[G₀W₀@r2SCAN, before the exciton] CaTi2O5 [Cmcm]: calculated band gap by G0W0, before the exciton = 4.36 eV